First-principles data

Q: What does r²SCAN give for C on O's site with added H near the interface of amorphous SiO2 on amorphous InGaZnO4 (2.2 Å into the amorphous InGaZnO4 from interface 2) (remark: one site in one model; one charge is only metastable; the passivant doesn't stay bonded at the defect; includes a wider rearrangement of the stack; an unsure charge correction; the same calculation in HSE06 missed its lab check)?
A: The transition level above valence band of amorphous InGaZnO4 (+5/+4) is 3.08 eV.

Q: What does r²SCAN give for interstitial O atom in the vicinity of the a-Al<sub>2</sub>O<sub>3</sub>/a-InGaZnO<sub>4</sub> interface (4.4 Å inside a-InGaZnO<sub>4</sub> from interface 1, coordinated by 2 O (q = +2) or by 2 Ga and 1 Zn (q = -2)) (remark: one site in one model; the glass itself may hold the carrier; includes a wider rearrangement of the stack; the defect moves or rebonds away from this site; its depth differs with its charge; the same calculation in HSE06 missed its lab check)?
A: The transition level above valence band of amorphous InGaZnO4 (+2/0) is 0.03 eV.